DFT results

PBEsol+DMFT gives Fe₂Ni [Immm, no. 71] ((010)-plane biaxial strain: +1%) a largest lasting moment of a d shell in the paramagnet of 1.672 μB, a largest instantaneous moment of a d shell of 2.333 μB and a mass enhancement of the quasiparticles of 3.591.